Computed values

Task: estimate the r2SCAN with HSE06 band edges result for Ruddlesden-Popper Ba$_2$ZrO$_4$ (I4/mmm).
Answer: p-type pinning level above the valence band edge 0.81 eV and depth of the n-type pinning level below E$_C$ -0.48 eV

Q: What does r2SCAN with HSE06 band edges give for half-Heusler zirconium nickel stannide (F$\bar{4}$3m)?
A: The p-type pinning level above the valence band edge is -0.43 eV and the depth of the n-type pinning level below E$_C$ is -1.05 eV.